{"compound": "V₂Pt₃Zn", "space_group": "P4/mmm, no. 123", "method": "r2SCAN meta-GGA", "magnetization M [μ_B/atom]": 0.0}